{"formula": "K_i in amorphous ZrO2", "case": "q = +1, cell-to-cell mean", "xc": "PBEsol on r2SCAN geometries", "remark": "not checked against measurements; a learned potential made the glass; a lower path may be missing", "barrier to migrate 10 Å from its lowest site [eV]": 3.48}
{"formula": "alpha-quartz SiO2", "sg": "P3221", "case": "Bi on Si's site, in its lowest form at each charge", "xc": "HSE06", "remark": "a doubtful state; not checked against measurements", "transition level above valence band (0/-1) [eV]": 3.23, "pressure coefficient of the transition level's height above the valence band (0/-1) [meV/GPa]": 77, "pressure coefficient of the transition level's depth below the conduction band (0/-1) [meV/GPa]": 28}
{"formula": "gaseous hafnium tetrabromide (HfBr4)", "case": "Hf atom (bonded to 4 Br), isolated molecule", "xc": "HSE06 ΔSCF on r2SCAN+rVV10 geometries", "remark": "its lab check passed, but lacked some of these elements; its calibration, in a metal, may not carry over; less sure for a transition metal in a compound", "core-level Hf 4f7/2 binding energy (from the vacuum level, calibrated to one measured line) [eV]": 23.88}
{"formula": "gas-phase dissociative ionization e⁻ + InMe(SiH3) → InMe⁺ + SiH3 + 2 e⁻", "xc": "r2SCAN-D4//ωB97X-D3(BJ)", "remark": "not checked against measurements", "thermochemical threshold energy at 0 K [eV]": 8.39}
{"formula": "β-Si3N4", "sg": "P6_3/m", "case": "sulfur on the nitrogen site, charge -2, spin 1/2, on the N site with 3 Si at a mean 1.74 Å, about C1 symmetry, nucleus: Si with 3 N at 1.79 to 1.80 Å and 1 S at 2.21 Å, with the most spin", "xc": "r2SCAN on HSE06 geometries", "remark": "this charge is never the stable one; the isotropic part lacks core polarization", "isotropic ²⁹Si hyperfine coupling a [MHz]": -457, "axial ²⁹Si hyperfine coupling b (A∥ = a + 2b) [MHz]": -33.9}
{"formula": "gas-phase reaction GeMe3(NHiPr) → GeMe3 + NHiPr", "xc": "ωB97M(2)//PBE0-D3(BJ)", "remark": "not checked against measurements", "bond dissociation enthalpy at 298 K [kJ/mol]": 353.2}
{"formula": "the gas-phase dissociative electron attachment e⁻ + Co(iPr-amd) → Co⁻ + iPr-amd", "case": "iPr-amd: N,N'-diisopropylacetamidinato", "xc": "ωB97M-V//ωB97X-D3(BJ)", "remark": "not checked against measurements", "thermochemical threshold energy at 0 K [eV]": 2.27}
{"formula": "elementary step CH3C(CH)CH* + * → CH3CCH* + CH* on Mo(321)", "xc": "r2SCAN+rVV10//rev-vdW-DF2", "remark": "the same calculation in rev-vdW-DF2 missed its lab check", "activation barrier from the adsorbed reactant [eV]": 0.76}
{"formula": "bare W(110)", "case": "reaction Mo(NtBu)2(NMe2)2 → Mo(NtBu)2(NMe2)* + NMe2* (Mo(NtBu)2(NMe2)2 = bis(tert-butylimido)bis(dimethylamido)molybdenum) at a full inhibitor layer of 3-hexyne (bound by hexyne → C6H9* + ½ H2; 3.4 per nm²), less one molecule per cell,, 1.48 nm² cell, gas at 10 Pa", "xc": "transition-state theory on r2SCAN+rVV10", "remark": "not checked against measurements; a higher saddle may lie on the way; the inhibitors move aside, over an unknown barrier; with estimated vibrations", "Arrhenius activation energy of the reaction from the adsorbed state (250 °C) [eV]": 3.93, "log10 of the prefactor of the reaction from the adsorbed state in s⁻¹ (250 °C)": 9.3, "log10 of the rate constant of the reaction from the adsorbed state in s⁻¹ (250 °C)": -28.6, "log10 of the reaction probability per collision (250 °C)": -40.3}
{"formula": "reaction Ti(N(CH3)2)2Cl2* → Ti(CH3NCH2)(N(CH3)2)Cl2* + H* on Si-terminated C54-TiSi2(111)", "xc": "RPBE//rev-vdW-DF2", "remark": "this method puts whole depositions too far uphill", "reaction energy (each species adsorbed separately) [eV]": 0.88}
{"formula": "OH-terminated amorphous HfO2 (6.7 OH nm⁻²)", "case": "reaction O-H* + Hf(MeCp)2Me(OMe) → O-Hf(MeCp)2Me* + MeOH (Hf(MeCp)2Me(OMe) = methoxo(methyl)bis(methylcyclopentadienyl)hafnium), supercell area 1.19 nm², p_gas = 10 Pa", "xc": "transition-state theory on r2SCAN+rVV10", "remark": "not checked against measurements; one patch of a glass that a learned potential made", "Arrhenius activation energy of desorption of the gaseous product (250 °C) [eV]": 0.55, "log10 of the prefactor of desorption of the gaseous product in s⁻¹ (250 °C)": 15.7, "log10 of the rate constant of desorption of the gaseous product in s⁻¹ (250 °C)": 10.4}
{"formula": "a Ge dangling bond (backed by two Si and one Ge) near the interface of SiO2 on relaxed Si0.25Ge0.75(001)", "case": "1.4 Å into the Si0.25Ge0.75 from interface 1, total charge +1, reaction: Ge-H + H on an anion → bare Ge + H2", "xc": "HISS", "remark": "one path at one site in one model; the reactants have a lower arrangement; the same calculation in HSE06 missed its lab check", "energy of the initial state relative to the neutral dangling bond alone, H2 in the gas and a hole at the valence edge of Si0.25Ge0.75 [eV]": 0.23}